Compound, Symmetry, Case, Functional, "Near-Fermi-level density of states (DOS, window half-width ≈ 0.2 eV) [states/eV per atom]", Fermi-surface average of v_F [10⁵ m/s]
Lu2AgTl, Fm-3m, at 3 GPa, r²SCAN, 0.519, 3.963